Simulation summary

Q: What does r²SCAN give for MoMnAl [I4mm] (remark: without LO-TO splitting)?
A: The highest zone-center phonon frequency is 377 cm-1.